{"compound": "rhombohedral Nb₃As₂Te₂", "space_group": "R3m", "method": "optB86b-vdW", "net magnetization [Bohr magnetons per atom]": 0.00}
{"compound": "orthorhombic TiHf₂O₆", "space_group": "Pbcn", "method": "DFT (r2SCAN)", "net magnetization [Bohr magnetons per atom]": 0.00}
{"compound": "orthorhombic HfCuCsTe₃", "space_group": "Cmcm", "method": "r2SCAN+rVV10", "net magnetization [Bohr magnetons per atom]": 0.00}
{"compound": "orthorhombic tin monoxide", "space_group": "Cmce", "method": "rev-vdW-DF2", "net magnetization [Bohr magnetons per atom]": 0.00}
{"compound": "rhombohedral Y₁₃Li₃O₁₀N₆", "space_group": "R3m", "method": "DFT (r2SCAN)", "net magnetization [Bohr magnetons per atom]": 0.00}
{"compound": "orthorhombic Os₄Re₃Mo", "space_group": "Pmm2", "method": "DFT (r2SCAN)", "net magnetization [Bohr magnetons per atom]": 0.00}
{"compound": "rhombohedral LiGe₂SbTe₄", "space_group": "R3m", "method": "r2SCAN+rVV10", "net magnetization [Bohr magnetons per atom]": 0.00}
{"compound": "trigonal Mo₁₁Zn₅Li₆N₂₂", "space_group": "P3m1", "method": "r2SCAN+rVV10", "net magnetization [Bohr magnetons per atom]": 0.00}
{"compound": "orthorhombic InSbTe₃", "space_group": "Pnma", "method": "HSE06+D3", "net magnetization [Bohr magnetons per atom]": 0.00}
{"compound": "hexagonal Ta₂Hf₂C₂SbP", "space_group": "P6̄m2", "method": "DFT (PBEsol)", "net magnetization [Bohr magnetons per atom]": 0.00}
{"compound": "monoclinic TiNd₂O₅", "space_group": "P2₁/c", "method": "DFT (PBEsol)", "remark": "4f moments left out", "net magnetization [Bohr magnetons per atom]": 0.00}
{"compound": "monoclinic Ge₅S₆", "space_group": "C2/m", "method": "r2SCAN+D4", "net magnetization [Bohr magnetons per atom]": 0.00}